{"compound": "Fe2WCSn", "space_group": "P4/mmm", "method": "HSE06 hybrid DFT", "calculated band gap Eg [eV]": 0.00}
{"compound": "Ir4Co4RhHf3", "space_group": "No. 10", "method": "DFT (PBEsol)", "calculated band gap Eg [eV]": 0.00}